DFT results

CaFe2O4-type BaDy2S4 was studied in hybrid DFT (HSE06) (remark: 4f levels left out), where its computed band gap equals 2.58 eV.

Within DFT (r2SCAN), C2 Ho1 Mo1 (space group Pnma) (remark: 4f levels left out) is found to have a computed band gap of 0.00 eV.

Ca1 La2 S4 Sr1 (space group P2/m) was studied in hybrid DFT (HSE06), where its computed band gap equals 0.00 eV.

Mn1 N2 Ti4 (space group Cmcm) was studied in DFT (r2SCAN), where its computed band gap equals 0.00 eV.